Calculated properties

La2NiPt3Zn4 (P-4m2) by r2SCAN -> EFG tensor eigenvalue V_zz for La 2.97 ×10²¹ V/m², EFG asymmetry (La) 0.64, magnitude of the La quadrupole coupling constant 14.8 MHz, position of the highest-frequency peak in the lanthanum NQR spectrum 3.03 MHz, EFG tensor eigenvalue V_zz for Ni 0.97 ×10²¹ V/m², EFG asymmetry (Ni) 0.00